| crystal | case | method | nonlocal dispersion term of the adsorption energy [eV] |
|---|---|---|---|
| adsorbed GeH4 on bare Cu(100) | coverage 0.99 per nm², reacted: split into GeH3 (on Cu) and H (on Cu), 1 Ge-H bond opened | r2SCAN+rVV10 | -0.31 |